Simulation summary

[vdW-DF2] NH2 on O-precovered Ru(0001) (quarter monolayer, hcp hollows, 2×2 periodicity), coverage 0.99 per nm², intact: shortest adsorbate–surface N–Ru distance = 2.13 angstrom
[r2SCAN+rVV10] N2 on clean RuAl(110), coverage 1.00 per nm², intact: shortest adsorbate–surface N–Ru distance = 1.97 angstrom, maximum change in N–N bond length upon adsorption = 0.019 angstrom
[vdW-DF2] SiMe2(NMe2)2 adsorbed on bare RuO2(110), coverage 0.85 per nm², intact (remark: at best metastable, as a reacted form is lower in r2SCAN+rVV10): shortest adsorbate–surface N–Ru distance = 2.50 angstrom